Calculated properties

[PET-OMat-S+D3(BJ) (machine-learned potential)] B2AsSb (R3m, No. 160), +3% uniaxial deformation along [0001]: elastic strain energy = 10.75 meV per atom, longitudinal stress in uniaxial tension (+) or compression (−) = 7.331 GPa
[GFN1-xTB (tight binding)] CuAu-ordered InGaP2 (P-4m2, No. 115), (001) in-plane biaxial strain of +1%: elastic strain energy = 1.380 meV per atom, average of the two in-plane principal stresses (tension taken as positive) = 0.917 GPa
[PET-MAD-S 1.6 (machine-learned potential)] hexagonal La2O3 (P-3m1), +1% uniaxial strain along [11-20], other dimensions held: elastic strain energy = 0.969 meV per atom, longitudinal stress in uniaxial tension (+) or compression (−) = 1.874 GPa
[PBEsol+D3(BJ)] half-Heusler LiAlSi, (110) in-plane biaxial strain of +1%: elastic strain energy = 1.692 meV per atom, average of the two in-plane principal stresses (tension taken as positive) = 1.615 GPa
[DFT-PBE] clausthalite (lead monoselenide), -2% uniaxial deformation along [001]: elastic strain energy = 4.821 meV per atom, longitudinal stress in uniaxial tension (+) or compression (−) = -2.618 GPa
[CHGNet 0.3.0 (machine-learned potential)] anti-rutile dititanium nitride, ε = +2.4% along [110], all other strain components zero: elastic strain energy = 5.905 meV per atom, longitudinal stress in uniaxial tension (+) or compression (−) = 5.885 GPa
[GFN1-xTB (tight binding)] rock-salt TiN (Fm-3m), -2% uniaxial strain along [111]: elastic strain energy = 2.944 meV per atom, longitudinal stress in uniaxial tension (+) or compression (−) = -5.513 GPa
[MACE-MPA-0 (machine-learned potential)] rock-salt titanium(IV) carbide, sheared by +3.38% between the [110] and [001] axes: elastic strain energy = 6.491 meV per atom, τ_shear = 6.042 GPa
[PET-MAD-S 1.6 (machine-learned potential)] HfSiC2 (P-4m2), -1% biaxial strain in the (001) plane: elastic strain energy = 1.606 meV per atom, average of the two in-plane principal stresses (tension taken as positive) = -2.041 GPa
[DFT-PBEsol] Ruddlesden-Popper Sr2TiO4 (I4/mmm), -0.5% uniaxial strain along [001]: elastic strain energy = 0.262 meV per atom, longitudinal stress in uniaxial tension (+) or compression (−) = -1.056 GPa
[optB88-vdW] AlBAs2 (P-4m2, No. 115), -0.5% uniaxial deformation along [100]: elastic strain energy = 0.230 meV per atom, longitudinal stress in uniaxial tension (+) or compression (−) = -0.794 GPa
[GFN1-xTB (tight binding)] SiSn (P-6m2, No. 187), (0001) in-plane biaxial strain of -2.4%: elastic strain energy = 9.883 meV per atom, average of the two in-plane principal stresses (tension taken as positive) = -2.351 GPa
[DFT-r2SCAN] vacancy-ordered double perovskite cesium chlorostannate (Fm-3m, No. 225), (001) biaxial strain, ε∥ = +1%, ε⊥ = 0: elastic strain energy = 0.093 meV per atom, average of the two in-plane principal stresses (tension taken as positive) = 0.262 GPa
[PBEsol+D3] alpha-gallium mononitride, (0001) in-plane biaxial strain of -1.5%: elastic strain energy = 7.805 meV per atom, average of the two in-plane principal stresses (tension taken as positive) = -6.846 GPa
[DFT-PBE] layered LiRhO2, (0001) biaxial strain, ε∥ = -3%, ε⊥ = 0: elastic strain energy = 19.48 meV per atom, average of the two in-plane principal stresses (tension taken as positive) = -11.08 GPa
[Vashishta (force field)] 3C-SiC (F-43m), +4.5% uniaxial strain along [111], other dimensions held: elastic strain energy = 24.85 meV per atom, longitudinal stress in uniaxial tension (+) or compression (−) = 16.97 GPa
[DFT-r2SCAN] Hf2Ge (I4/mcm, No. 140), (001) in-plane biaxial strain of +1.5% (remark: doubtful): elastic strain energy = 7.914 meV per atom
[MACE-MPA-0 (machine-learned potential)] rutile GeO2 (P42/mnm), +1.5% biaxial strain in the (001) plane: elastic strain energy = 4.096 meV per atom, average of the two in-plane principal stresses (tension taken as positive) = 4.297 GPa
[optB88-vdW] Be (P63/mmc), +2.4% uniaxial strain along [0001], other dimensions held (remark: doubtful): elastic strain energy = 5.122 meV per atom
[SCAN] aluminium antimonide (F-43m, No. 216), +3% uniaxial deformation along [001]: elastic strain energy = 5.072 meV per atom, longitudinal stress in uniaxial tension (+) or compression (−) = 1.914 GPa
[GFN1-xTB (tight binding)] alpha-elemental tin, (001) in-plane biaxial strain of +3%: elastic strain energy = 10.75 meV per atom, average of the two in-plane principal stresses (tension taken as positive) = 1.666 GPa
[MACE-MPA-0 (machine-learned potential)] AgAlS2 (P3m1), -0.75% uniaxial strain along [0001]: elastic strain energy = 0.444 meV per atom, longitudinal stress in uniaxial tension (+) or compression (−) = -1.018 GPa
[GFN1-xTB (tight binding)] zinc-blende aluminum monophosphide, -2% uniaxial deformation along [001]: elastic strain energy = 1.746 meV per atom, longitudinal stress in uniaxial tension (+) or compression (−) = -1.282 GPa
[PBE+D3] B2NP (Cm, No. 8), ε = +1.5% along [010], all other strain components zero: elastic strain energy = 3.584 meV per atom, longitudinal stress in uniaxial tension (+) or compression (−) = 8.179 GPa
[WC] β-trilithium nitride, ε = +3% along [1-100], all other strain components zero: elastic strain energy = 2.716 meV per atom, longitudinal stress in uniaxial tension (+) or compression (−) = 3.117 GPa
[PET-OMat-S+D3(BJ) (machine-learned potential)] sphalerite zinc monoselenide, (001) in-plane biaxial strain of -1%: elastic strain energy = 1.072 meV per atom, average of the two in-plane principal stresses (tension taken as positive) = -0.768 GPa
[GFN1-xTB (tight binding)] columbium (Im-3m, No. 229), (001) biaxial strain, ε∥ = +1.5%, ε⊥ = 0: elastic strain energy = 6.648 meV per atom, average of the two in-plane principal stresses (tension taken as positive) = 2.993 GPa
[MACE-MPA-0 (machine-learned potential)] zinc monoxide (F-43m, No. 216), -1.2% uniaxial deformation along [110]: elastic strain energy = 0.661 meV per atom, longitudinal stress in uniaxial tension (+) or compression (−) = -1.419 GPa
[PET-OMat-S (machine-learned potential)] B2 cobalt monoaluminide (Pm-3m, No. 221), (001) in-plane biaxial strain of -0.8%: elastic strain energy = 1.159 meV per atom, average of the two in-plane principal stresses (tension taken as positive) = -1.972 GPa
[MACE-MPA-0 (machine-learned potential)] NaAg2 (Fd-3m), +0.5% biaxial strain in the (001) plane: elastic strain energy = 0.196 meV per atom, average of the two in-plane principal stresses (tension taken as positive) = 0.283 GPa
[DFT-PBEsol] hexagonal Li3P (P63/mmc), -2% biaxial strain in the (0001) plane: elastic strain energy = 5.326 meV per atom, average of the two in-plane principal stresses (tension taken as positive) = -2.774 GPa
[DFT-PBE] C (Fd-3m), -0.8% uniaxial strain along [001]: elastic strain energy = 1.181 meV per atom, longitudinal stress in uniaxial tension (+) or compression (−) = -8.287 GPa